Calculated properties

Q: What does rev-vdW-DF2 give for HfWN₂ in #174 ((101̄0) biaxial strain, ε = +1.6%)?
A: The calculated energy band gap is 0.00 eV.